formula & space group & case & theory & remark & result \\
\hline
rock salt AlN with Ge on 6.25% of the cation sites and compensating vacancies on 2.08% of the cation sites & - & stress-free, one quasi-random Al44Ge3N48 cell & r²SCAN & the same calculation in r2SCAN+rVV10 missed its lab check & relative energy (wurtzite phase = 0) 354.3 meV per formula unit \\
B-Nb2O5 & C2/c & interstitial Mo & r2SCAN with HSE06 band edges & a lower state may be missing; the guest may have taken a host atom's site; less sure for a partly filled d or f shell; an unsure finite-size correction; the host's gap is unsure & (6+/5+) thermodynamic transition level above the valence band edge 2.29 eV; (6+/5+) thermodynamic transition level below the conduction band edge 1.77 eV; (5+/3+) thermodynamic transition level above the valence band edge 2.70 eV; (5+/3+) thermodynamic transition level below the conduction band edge 1.36 eV \\
isolated system of one neutral arsenic atom and one neutral niobium atom & - & lowest electronic state found, spin-unrestricted & scalar-relativistic CCSD(T) & unlike r2SCAN's & twice the total spin projection (2S_z) at 1.1 Å 0.00 \\
pristine Si(100) in the p(2×2) asymmetric-dimer structure & - & band of the antisymmetric C-H stretch of CH3 bonded to Si (6 modes per cell) at the reacting site after the step SiMe3Cl → SiMe3* + Cl*, 1.2 nm² cell & PBEsol & the product may have lower forms & bond length averaged over the stretching bonds 1.104 Å \\
ordered Hf$_{0.5}$Zr$_{0.5}$O$_{2}$ & P$\bar{1}$ & Gd$_{\mathrm{Hf}}$, an ordered alloy & r2SCAN with HSE06 band edges & a further charge may be stable; this method missed its lab check & only thermodynamically stable charge state -1 e \\
P at the Σ9 (221)[1-10] symmetric tilt grain boundary in bcc Mo & - & substituting for Mo, 3.36 solute atoms per nm² & r²SCAN & - & closest P-Mo approach 2.34 Å; Bader charge of the P solute -1.12 e; normal expansion relative to the clean grain boundary -0.19 Å \\
wurtzite AlN & P6$_{3}$mc & O$_{\mathrm{N}}$, charge -1, O relaxed off the site & r²SCAN & - & d(O–Al) for the nearest Al atom among the neighbours of O and of its original site 1.74 Å; longitudinal spring constant between oxygen and its nearest aluminum atom among the neighbors of its relaxed and initial positions 16.1 eV/Å²; d(O–Al) for the 2nd–3rd closest Al neighboring O or its starting site 1.83 Å; spring constant for stretching between oxygen and each of the 2nd through 3rd closest aluminum atoms adjacent to it or to its initial position 9.3 eV/Å²; distance r(O–Al) to the 4th nearest Al (counting atoms neighbouring O or its site before relaxation) 2.80 Å; O–Al stretching force constant for the 4th nearest Al among the neighbors of O and of its initial site 0.5 eV/Å² \\
Ta & Im$\bar{3}$m & substitutional Sn on the Ta site at the 1/2⟨111⟩ screw dislocation, Burgers vector 1/2⟨111⟩, line along ⟨111⟩, one defect per 8.5 Å of line & PBEsol & - & distance between Sn and its closest neighboring atom in the bulk 2.88 Å; Löwdin charge of Sn in the bulk -0.32 e \\
8-cation-layer α-Al$_{2}$O$_{3}$(0001) slab (corundum, R$\bar{3}$c) in vacuum & - & indexed on a 4.8 × 4.8 × 13.0 Å cell, in-plane lattice relaxed, with areas as cut, bare & r2SCAN+rVV10 & not checked against measurements & surface energy γ (mean of both faces) 2.1 J/m^2; energy relative to the bulk α (corundum, R-3c) phase 322.3 meV per cation; size of the vacuum-level shift from one face to the other 0.00 eV \\
Pca2_1 ZrO$_{2}$ (101) slab in vacuum (8 cation layers) & - & polar axis c, with 1 H2O taken up on each face per 37 Å² cell & r2SCAN+rVV10 & not checked against measurements; it may have no barrier to the lower form; sensitive to the arrangement of H; only metastable; the k-mesh can miss a band edge & electron affinity χ of the positively poled surface, referenced to the bulk conduction band minimum 1.68 eV; electron affinity χ of the negatively poled surface, referenced to the bulk conduction band minimum 3.70 eV \\
Si-O bond breaking by OH⁻(aq) in SiO$_{2}$ modeled as a Si(OSiH$_{3}$)(OH)$_{2}$-OSiH$_{3}$ cluster & - & 3 further explicit waters, etchant at 1 mol/L, associative path & PBE0-D3(BJ)/SMD//B3LYP-D4 & this method missed its lab check; the change with temperature is unreliable & log10 of the reaction rate per bond in 1/s from the Eyring equation at 80 °C with 1 M etchant 3.5 \\
hydrogen interstitial defect in a-In-Zn-O, In/Zn = 1/2 & - & charge +1, as a hydroxyl whose O is bonded to Zn at 2.04 Å, In at 2.16 Å, Zn at 2.20 Å, with the next O 1.98 Å from H & r²SCAN & a learned potential made the glass; this method's wavenumbers just missed their lab check & harmonic O–H stretch wavenumber 3564 cm-1; R_O-H 0.974 Å; Bader charge on H 0.57 e \\
P42/nmc tetragonal HfO$_{2}$, Sc on 6.25% of cation sites, compensating O vacancies on 1.56% of O sites & - & clamped to the polar phase's (111) plane at -3% biaxial strain, in its own lowest orientation, one quasi-random Hf30Sc2O63 cell & r2SCAN+rVV10 & not checked against measurements; the tetragonal cell is distorted, and is tetragonal only on average & ε$_{∞}$ (mean) 4.59 \\
bare monoclinic HfO2(-111) & - & Cl atom (bonded to 2 Hf of the surface) of reacted Cl2 (split into Cl (on O) and Cl (on Hf)), coverage 0.76 per nm² & PBEsol ΔSCF on r2SCAN+rVV10 geometries & not checked against measurements; other products may be lower & Cl 2p3/2 binding energy shift relative to Cl bonded to Cl in gas-phase Cl$_{2}$ -4.40 eV \\
Ga$_{2}$O$_{3}$ with an amorphous structure & - & O atom (neighbours Ga at 1.86 Å (which has 5 O), Ga at 1.89 Å (4 O), Ga at 1.89 Å (4 O)), defect-free, quenched sample 3 & r2SCAN ΔSCF & not checked against measurements; a learned potential made the glass & ΔE$_{B}$(O 1s) with respect to the pristine-film O average 0.43 eV \\
CdS & P6$_{3}$mc & I$_{2}$ stacking fault on (0001) & r2SCAN with an RPA correction & - & planar fault energy 14.3 mJ/m² \\
ordered In$_{0.75}$Al$_{0.25}$As & P$\bar{4}$3m & Ta$_{\mathrm{Al}}$, an ordered alloy & r2SCAN+rVV10 & - & Bader charge on Ta for defect charge state q = +2 1.59 e; Bader charge on Ta for defect charge state q = +1 1.47 e; Bader charge on Ta for defect charge state q = 0 1.30 e \\
amorphous 3:1:1 indium-gallium-zinc oxide & - & O atom (bonded to 1 In, 1 Ga and 1 Zn; 2.91 Å from the defect) at interstitial H (charge -1; as H on metal; nearest metals In at 1.8 Å, In at 2.2 Å, Ga at 2.9 Å, In at 3.0 Å and Zn at 3.7 Å) & r²SCAN & not checked against measurements; a learned potential made the glass; usually not the lowest form at this charge; includes a lasting rearrangement of the glass; without the cell's charged background, about 0.2 eV higher per unit of positive charge; with the core hole its sign may differ & O 1s XPS binding energy shift (initial-state approximation) referenced to the mean of all O sites in the defect-free film -0.41 eV; initial-state oxygen 1s core-electron binding energy minus that of the same atom without the defect -0.09 eV \\
2H-WSe$_{2}$ & - & O$_{\mathrm{Se}}$-O$_{\mathrm{Se}}$ pair, 2H polytype, at the measured lattice, charge 0, atom: O with 3 W at 2.07 Å and 1 O at 2.35 Å, part of the defect & r2SCAN ΔSCF & such values missed their lab check & O 1s core-level binding energy shift relative to substitutional O on the Se site in charge state 0 -0.03 eV; O 1s initial-state CLS vs. O_Se (q = 0) -0.08 eV; final-state contribution to the O 1s core-level shift relative to O on the Se site in charge state 0 0.05 eV \\
rutile GeO$_{2}$ & - & Sn$_{\mathrm{Ge}}$, neutral & HSE06 (partly with r2SCAN force constants) + T-matrix & not checked against measurements & frequency of resonant phonon scattering 3.9 THz \\
gas-phase reaction Hf(iPr)(NMe2)3 → HfH(NMe2)3 + propene & - & - & r2SCAN-D4//PBE0-D3(BJ) & not checked against measurements & enthalpy of reaction at 298 K 100.3 kJ/mol \\
a-InGaZnO$_{4}$ (low density, 4.75 g/cc) & - & In atom (with a share of the trapped electrons; neighbours O at 2.14, 2.18, 2.29 and 2.54 Å; nearest metal In at 2.86 Å; 1.94 Å from the defect) at an O vacancy (charge 0; the missing O was bonded to 3 In; nearest metals In at 1.9 Å, In at 2.1 Å, In at 2.4 Å, Ga at 3.3 Å and Ga at 3.6 Å) & r²SCAN & not checked against measurements; a learned potential made the glass; with the core hole its sign may differ & In 1s XPS binding energy shift (initial-state approximation) referenced to the mean of all In sites in the defect-free film 0.89 eV; initial-state indium 1s core-electron binding energy minus that of the same atom without the defect 0.73 eV \\
the gas-phase dissociative ionization e⁻ + V(OMe)2 → V(OMe)⁺ + OCH3 + 2 e⁻ & - & - & CCSD(T)//ωB97X-D3(BJ) & not checked against measurements & thermodynamic threshold energy at 0 K 11.46 eV \\
an O vacancy in amorphous Ga-Zn oxide (Ga:Zn = 2:1) & - & 168-atom sample no. 3 & HSE06 + transition-state theory with r2SCAN prefactors & a learned potential made the glass; not checked against measurements & log10 D (cm²/s) at 100 °C, E$_{F}$ at the CBM, with trapping in charge state 0 -27.1; log10 D (cm²/s) at 200 °C, E$_{F}$ at the CBM, with trapping in charge state 0 -21.4; log10 D (cm²/s) at 300 °C, E$_{F}$ at the CBM, with trapping in charge state 0 -17.6; log10 D (cm²/s) at 400 °C, E$_{F}$ at the CBM, with trapping in charge state 0 -15.1 \\